Computed values

## TiMoAlC (P63mc), (11-20) surface, 7.5 Å film
DFT-r2SCAN results
average nearest-neighbor distance ⟨dNN⟩: 2.210 Å
geometric slab thickness excluding atomic radii: 6.065 Å
smallest interatomic separation: 2.002 Å